Simulation summary

crystal & space group & case & theory & remark & result & measured \\
\hline
Zr$_2$InC MAX phase & - & -3% strain applied along the [0001] axis & PBEsol & - & average DOS within approximately ±0.2 eV of the Fermi level 0.302 states/eV per atom; E$_{strained}$ − E$_{unstrained}$ 11.13 meV/atom; axial stress under uniaxial loading (tensile positive) -6.585 GPa & - \\
RhAuPb4 & I422 & -1% biaxial strain in the (001) plane & PBE & - & average DOS within approximately ±0.2 eV of the Fermi level 0.528 states/eV per atom; E$_{strained}$ − E$_{unstrained}$ 1.831 meV/atom; average in-plane stress (σ$_{xx}$ + σ$_{yy}$)/2 (tensile > 0) -1.065 GPa & - \\
bcc vanadium & - & at a pressure of 7.5 GPa & PBEsol & - & average DOS within approximately ±0.2 eV of the Fermi level 1.647 states/eV per atom; average electron speed at the Fermi level 4.258 10⁵ m/s; temperature of fusion (T$_{fus}$) 2426 K & V (Im-3m) at ambient pressure: melting point = 1910 °C, or 2183 K (>99% purity) \\
ordered LaAl$_{1.5}$In$_{0.5}$ & Pmm2 & (001) plane strained biaxially by +1% & r2SCAN & - & average DOS within approximately ±0.2 eV of the Fermi level 0.483 states/eV per atom & - \\
RuCo$_3$ & Cmc2$_1$ & - & PBE & - & average DOS within approximately ±0.2 eV of the Fermi level 1.271 states/eV per atom; spin polarisation near the Fermi level -6.61 %; highest spin moment of any atom 1.404 Bohr magnetons & - \\
Ba$_2$HgCuO$_4$ & P4/mmm & (100) plane strained biaxially by +0.8% & optB88-vdW & - & average DOS within approximately ±0.2 eV of the Fermi level 0.088 states/eV per atom & - \\
LaAgPb5 & P4/mmm & - & PBEsol+SOC & - & average DOS within approximately ±0.2 eV of the Fermi level 0.444 states/eV per atom & - \\
FePdSi$_4$ & R$\bar{3}$m & ε$_{biax}$ = -2.25% in the (0001) plane, all other strains zero & r²SCAN+rVV10 & - & average DOS within approximately ±0.2 eV of the Fermi level 0.279 states/eV per atom & - \\
AuMn & Pm$\bar{3}$m & - & PBEsol & not the ground state & average DOS within approximately ±0.2 eV of the Fermi level 0.627 states/eV per atom; average electron speed at the Fermi level 5.937 10⁵ m/s; spin polarisation near the Fermi level -49.10 %; highest spin moment of any atom 3.811 Bohr magnetons; direction-averaged Drude plasma frequency 7.187 eV; ρ$_{0λ}$ averaged over transport directions 7.704 10⁻¹⁶ Ω m² & AuMn (CsCl type, tetragonally distorted at room temperature, P4/mmm): ordered moment = 4.6 μB (for Mn, extrapolated to 0 K) \\
selenium & Pmma & (001) plane strained biaxially by -1.5% & PBE+D3(BJ) & - & average DOS within approximately ±0.2 eV of the Fermi level 0.455 states/eV per atom; average electron speed at the Fermi level 10.99 10⁵ m/s; average in-plane stress (σ$_{xx}$ + σ$_{yy}$)/2 (tensile > 0) -1.338 GPa & - \\
Mo$_6$PbSn & Pm$\bar{3}$ & at the lattice parameters of Nb$_6$PbSn & SCAN & - & average DOS within approximately ±0.2 eV of the Fermi level 0.668 states/eV per atom & - \\
InBPSb & Pmm2 & - & SCAN & - & average DOS within approximately ±0.2 eV of the Fermi level 0.415 states/eV per atom; average electron speed at the Fermi level 7.218 10⁵ m/s & - \\
HfTi3Si4 & Pm & -1% biaxial strain in the (001) plane & PBE & - & average DOS within approximately ±0.2 eV of the Fermi level 0.283 states/eV per atom & - \\
HfSi$_3$C$_2$Ge$_2$ & P3m1 & - & r2SCAN & - & average DOS within approximately ±0.2 eV of the Fermi level 0.316 states/eV per atom & - \\
Pb2TiAsO6 & Fm-3m & at 4 GPa & PBEsol & - & average DOS within approximately ±0.2 eV of the Fermi level 0.166 states/eV per atom & - \\
Ta$_2$NbN$_3$ & P$\bar{6}$ & (10$\bar{1}$0) plane strained biaxially by -0.5% & r²SCAN+rVV10 & doubtful & average DOS within approximately ±0.2 eV of the Fermi level 0.091 states/eV per atom & - \\